When Sr4Ir4AlSnSi2 (No. 107) is calculated with MACE-MPA-0 (machine-learned potential), the ΔHf is -0.61 eV atom⁻¹.